First-principles data

When Mn3Sn (I4/mmm, no. 139) is calculated with PBEsol, the total magnetic moment per atom is 0.24 μ_B/atom.
We ran PET-OMat-S (machine-learned potential) on ErNi4Ag (F-43m, no. 216) ((001) plane strained biaxially by -1.5%, remaining dimensions unchanged) and found that its ΔE vs. the undeformed cell is 6.434 meV/atom and its mean in-plane normal stress in the tension-positive convention is -5.138 GPa.
When In2Ga2Se3Te (P3m1, no. 156) is calculated with PBE+D3(BJ), the formation energy from the elements is -0.42 eV/atom.
We ran rev-vdW-DF2 on W4S3Se5 (P3m1, no. 156) ((0001) plane strained biaxially by +2%, remaining dimensions unchanged) and found that its me* is 0.42 m_e.
When GeSiN2O (Cm, no. 8) (+1.5% equibiaxial strain in (001)) is calculated with LDA, the unit-cell parameter a is 5.683 Å, the length of lattice vector b is 9.176 Å, the unit-cell edge length c is 4.938 Å, the theoretical density is 3.733 g/cc, the average distance from each atom to its closest neighbor is 1.707 Å and the minimum first-shell distance around Si is 1.637 Å.
We ran r²SCAN on HfZr3O8 (R-3m, no. 166) and found that its average volume per atom is 10.9 Å3/atom.
We ran SevenNet-0 (machine-learned potential) on Sb2TeSe (R-3m, no. 166) (remark: doubtful: it relaxed to a cell whose proportions differ from the given one's by over 8%) and found that its lowest Γ-point phonon frequency excluding acoustic modes (imaginary reported as negative) is -72.91 cm-1.
We ran PET-OMat-S (machine-learned potential) on Fe2CoPdNi4 (Pmmm, no. 47) and found that its GH is 86.53 GPa and its E_VRH is 222.3 GPa.